First-principles data

- CrNiRhPt (Pmmm): r2SCAN meta-GGA sizes of spin moments (with spin-orbit coupling, Cr) 2.83 μB, sizes of spin moments (with spin-orbit coupling, Ni) 0.83 μB, sizes of spin moments (with spin-orbit coupling, Rh) 0.51 μB, sizes of spin moments (with spin-orbit coupling, Pt) 0.22 μB, net spin moment (with spin-orbit coupling) 1.47 μB per formula unit
- Am5S6 (C2/m): r2SCAN+rVV10 sizes of spin moments (with spin-orbit coupling, Am) 5.97 μB, net spin moment (with spin-orbit coupling) 32.24 μB per formula unit
- MnPuSe3Tl (Cmcm): r2SCAN+rVV10 sizes of spin moments (with spin-orbit coupling, Mn) 4.11 μB, sizes of spin moments (with spin-orbit coupling, Pu) 4.64 μB
- AmF7Pb (P2_1): r2SCAN meta-GGA sizes of spin moments (with spin-orbit coupling, Am) 5.11 μB
- AcBa2NpO6 (P2_1/c): r2SCAN meta-GGA sizes of spin moments (with spin-orbit coupling, Np) 1.69 μB
- CuF8HgNa2 (P-1): r2SCAN meta-GGA sizes of spin moments (with spin-orbit coupling, Hg) 0.33 μB, net spin moment (with spin-orbit coupling) 0.98 μB per formula unit
- EuH6IrK (F-43m): r2SCAN meta-GGA sizes of spin moments (with spin-orbit coupling, Eu) 6.80 μB, net spin moment (with spin-orbit coupling) 6.98 μB per formula unit
- Ra5CmO6 (C2/m): r2SCAN meta-GGA sizes of spin moments (with spin-orbit coupling, Cm) 6.27 μB